one Se atom on suspended single-layer 1H-MoS₂ with one upper-face S replaced by O | HSE06-D3(BJ) on r2SCAN+rVV10 geometries (remark: r2SCAN+rVV10 missed the one such barrier measured; bonds of the sheet break open; new bonds form within the sheet; partly strain, at r2SCAN+rVV10's lattice constant) | transition-state energy for permeation relative to the free atom: 4.87 eV | transition-state energy for passing through, relative to an adatom on the pristine sheet: 6.47 eV
one Cl atom on a free-standing hexagonal BN monolayer with one N atom and its three nearest neighbours removed and each of the 6 pore-edge atoms saturated by one H | RPBE-D3(0) on r2SCAN+rVV10 geometries (remark: r2SCAN+rVV10 missed the one such barrier measured; partly strain, at r2SCAN+rVV10's lattice constant) | transition-state energy for permeation relative to the free atom: 0.31 eV | saddle-point energy for passage through the sheet, referenced to ½ Cl₂: 1.61 eV | transition-state energy for passing through, relative to an adatom on the pristine sheet: 0.93 eV